Calculated properties

According to vdW-DF-C09, PCl2 [P-1] (remark: without LO-TO splitting) has a highest optical phonon frequency at Γ of 463 cm-1.

According to MACE-MPA-0 (machine-learned potential), Cs2MnF2Br4 [I4/mmm] (remark: without LO-TO splitting) has a highest optical phonon frequency at Γ of 605 cm-1.

According to PET-OMat-S (machine-learned potential), Hg3Mn4S3Te4 [R3m] (remark: without LO-TO splitting) has a highest optical phonon frequency at Γ of 292 cm-1.

At the r2SCAN meta-GGA level, Mg3Cd3Se2Te4 [P3m1] (remark: without LO-TO splitting) shows a highest optical phonon frequency at Γ of 305 cm-1.